Computed values

compound, symmetry, system, method, remark, result
LiYbCu2P2, "P-3m1, No. 164", -, GGA-PBEsol, -, density of electronic states g(E) within roughly 0.2 eV on either side of the Fermi level 0.996 states/eV per atom
SrScPt2Zn, "I-4m2, No. 119", -, HSE12s, -, density of electronic states g(E) within roughly 0.2 eV on either side of the Fermi level 0.420 states/eV per atom
(111) La6CSb2 surface, "Fm-3m, No. 225", d_slab = 5.8 Å, mBEEF, -, density of electronic states g(E) within roughly 0.2 eV on either side of the Fermi level 1.602 states/eV per atom
MgAg2Cu, -, "(110) film, about 11 Å thick", r²SCAN, -, density of electronic states g(E) within roughly 0.2 eV on either side of the Fermi level 0.308 states/eV per atom
InSn, P-6m2, "(11-20) surface, 19.4 Å film", rVV10, doubtful, density of electronic states g(E) within roughly 0.2 eV on either side of the Fermi level 0.604 states/eV per atom
(10-10) layered LiMoO2 surface, "R-3m, No. 166", d_slab = 4.0 Å, r²SCAN, -, density of electronic states g(E) within roughly 0.2 eV on either side of the Fermi level 0.227 states/eV per atom
Pt8In, I4/mmm, -, r2SCAN+SOC, -, density of electronic states g(E) within roughly 0.2 eV on either side of the Fermi level 0.954 states/eV per atom
(101) Ta3WMo2 surface, "P4/mmm, No. 123", d_slab = 9.1 Å, GGA-PBEsol, -, density of electronic states g(E) within roughly 0.2 eV on either side of the Fermi level 0.845 states/eV per atom
HfCu2, P6/mmm, "(10-11) surface, 6.7 Å film", r2SCAN+SOC, -, density of electronic states g(E) within roughly 0.2 eV on either side of the Fermi level 0.724 states/eV per atom
(11-20) Sc3C surface, "R-3m, No. 166", d_slab = 6.5 Å, r²SCAN, -, density of electronic states g(E) within roughly 0.2 eV on either side of the Fermi level 0.945 states/eV per atom
LaIr2GaGe, "P4/nmm, No. 129", -, HISS, -, density of electronic states g(E) within roughly 0.2 eV on either side of the Fermi level 0.452 states/eV per atom
Ag3ZnIn3, P63/mmc, "(0001) surface, 11.1 Å film", r²SCAN, -, density of electronic states g(E) within roughly 0.2 eV on either side of the Fermi level 0.391 states/eV per atom
(110) NbCoNiAl surface, "F-43m, No. 216", d_slab = 8.3 Å, GGA-PBEsol, -, density of electronic states g(E) within roughly 0.2 eV on either side of the Fermi level 0.889 states/eV per atom; maximum atom-resolved spin moment 0.000 Bohr magnetons; spin polarization around the Fermi energy -1.99 %
(010) IrIn2BiO8 surface, "Cmmm, No. 65", d_slab = 6.9 Å, GGA-PBEsol, not the ground state, density of electronic states g(E) within roughly 0.2 eV on either side of the Fermi level 0.166 states/eV per atom; spin polarization around the Fermi energy 33.93 %; maximum atom-resolved spin moment 0.792 Bohr magnetons
Sc2Ti2Ge2N, "I4/mmm, No. 139", -, r2SCAN+SOC, -, density of electronic states g(E) within roughly 0.2 eV on either side of the Fermi level 0.767 states/eV per atom
HfTa6Mo2, C2/m, "(100) surface, 9.8 Å film", r²SCAN, -, density of electronic states g(E) within roughly 0.2 eV on either side of the Fermi level 1.014 states/eV per atom
Fe3Ni, Immm, "(100) surface, 8.6 Å film", GGA-PBEsol, -, density of electronic states g(E) within roughly 0.2 eV on either side of the Fermi level 1.043 states/eV per atom; spin polarization around the Fermi energy -65.23 %; maximum atom-resolved spin moment 2.883 Bohr magnetons
(100) YCo2Ga2 surface, "I4/mmm, No. 139", d_slab = 6.0 Å, GGA-PBEsol, -, density of electronic states g(E) within roughly 0.2 eV on either side of the Fermi level 1.098 states/eV per atom
(11-20) LaYGeSe surface, "R3m, No. 160", d_slab = 6.3 Å, r2SCAN+SOC, -, density of electronic states g(E) within roughly 0.2 eV on either side of the Fermi level 0.760 states/eV per atom
(100) Mg2Ag2In surface, "P4/mbm, No. 127", d_slab = 11.3 Å, r²SCAN, doubtful, density of electronic states g(E) within roughly 0.2 eV on either side of the Fermi level 0.304 states/eV per atom
CaAuAs, -, "(11-20) film, about 11 Å thick (on the ordered crystal's own axes), with Sb for the outermost As", r²SCAN, -, density of electronic states g(E) within roughly 0.2 eV on either side of the Fermi level 0.275 states/eV per atom
(11-20) BaPtZn surface, "P-6m2, No. 187", d_slab = 4.4 Å, r²SCAN, doubtful, density of electronic states g(E) within roughly 0.2 eV on either side of the Fermi level 0.384 states/eV per atom
ZrAl2Si, I4/mmm, "(100) surface, 7.7 Å film", r2SCAN+rVV10, -, density of electronic states g(E) within roughly 0.2 eV on either side of the Fermi level 0.380 states/eV per atom
(110) CaLaPdAu surface, "F-43m, No. 216", d_slab = 10.2 Å, HSEsol+SOC, -, density of electronic states g(E) within roughly 0.2 eV on either side of the Fermi level 0.614 states/eV per atom
(110) Pd5Ge surface, "C2/m, No. 12", d_slab = 8.9 Å, SOGGA, -, density of electronic states g(E) within roughly 0.2 eV on either side of the Fermi level 0.729 states/eV per atom
(001) Ag2PO4 surface, "Fddd, No. 70", d_slab = 14.8 Å, LDA, -, density of electronic states g(E) within roughly 0.2 eV on either side of the Fermi level 0.471 states/eV per atom
(001) HfFeGe surface, "P4/nmm, No. 129", d_slab = 12.4 Å, LDA, -, density of electronic states g(E) within roughly 0.2 eV on either side of the Fermi level 0.377 states/eV per atom
Rh2WO6, P42/mnm, "(001) surface, 4.5 Å film", r²SCAN, -, density of electronic states g(E) within roughly 0.2 eV on either side of the Fermi level 0.420 states/eV per atom
Cu2Sn3, -, "(0001) film, about 8 Å thick, with Ni for the outermost Cu", GGA-PBEsol, doubtful, density of electronic states g(E) within roughly 0.2 eV on either side of the Fermi level 0.635 states/eV per atom
(100) RuPdO4 surface, "Cmmm, No. 65", d_slab = 9.5 Å, r2SCAN+rVV10, -, density of electronic states g(E) within roughly 0.2 eV on either side of the Fermi level 0.635 states/eV per atom
(110) Y4RuCu3 surface, "P4/mmm, No. 123", d_slab = 12.0 Å, r²SCAN, -, density of electronic states g(E) within roughly 0.2 eV on either side of the Fermi level 0.823 states/eV per atom
(110) Ir2Co3 surface, "I4/mmm, No. 139", d_slab = 5.6 Å, GGA-PBEsol, -, density of electronic states g(E) within roughly 0.2 eV on either side of the Fermi level 1.641 states/eV per atom; spin polarization around the Fermi energy -26.76 %; maximum atom-resolved spin moment 1.853 Bohr magnetons